Sc4Rh7Ge6 (Im-3m): theory against experiment

Lattice constant a. Calculations give 8.122 Å with r²SCAN. Measurements give 8.126 Å (U4Re7Si6 type).

Density. Calculations give 8.28 g/cm³ with r²SCAN and 8.12 g/cm³ with PBE. In the lab it is 8.269 g/cm³ (U4Re7Si6 type, 293 K).